Compound & Symmetry & System & Theory & Isotropic part of the surface stress tensor (positive for tension) [N/m] \\
\hline
HoIr2Si2 & I4/mmm & (101) surface, ending in half a plane of Ho over Ir & DFT (r2SCAN) & 0.1 \\
Sn$_3$Ba(10$\bar{1}$1) surface & P6$_3$/mmc & 2 Sn termination above Ba & DFT (r2SCAN) & 0.6 \\